{"formula": "monoclinic ZrO2", "sg": "P21/c", "case": "complex of Mg on the Zr site and the O vacancy, charge -2, on the O site with 4 Zr at 2.15 to 2.27 Å", "xc": "r²SCAN", "remark": "such values missed their lab check, which had only other elements", "initial-state Zr 3d binding-energy shift from the perfect crystal (mean over 2 atoms 2.7 Å from the defect's centre) [eV]": -0.88, "initial-state Zr 3d binding-energy shift from the perfect crystal (one atom 3.0 Å from the defect's centre) [eV]": -0.66, "initial-state Zr 3d binding-energy shift from the perfect crystal (one atom 3.3 Å from the defect's centre) [eV]": -0.50}
{"formula": "HfZrO4", "sg": "Pc", "case": "complex of C on the O site and W on the Hf site, polar orthorhombic phase, Hf and Zr in alternate (001) planes, charge 0, on the O site with 2 Hf at 2.04 to 2.13 Å and 1 Zr at 2.17 Å", "xc": "r²SCAN", "remark": "such values missed their lab check, which had only other elements", "initial-state Zr 3d binding-energy shift from the perfect crystal (one atom 2.9 Å from the defect's centre) [eV]": -0.20, "initial-state Zr 3d binding-energy shift from the perfect crystal (one atom 3.4 Å from the defect's centre) [eV]": 0.16}